Computed values

In experiments on As2SiZn (I-42d), the band gap is 1.7 eV (chalcopyrite, 300 K, direct). Within DD-r2SCANH with spin-orbit coupling, chalcopyrite As2SiZn is found to have a calculated band gap of 1.75 eV.

Sc17AlIr6O36 (space group P1) was studied in r2SCANh, where its calculated band gap equals 3.48 eV.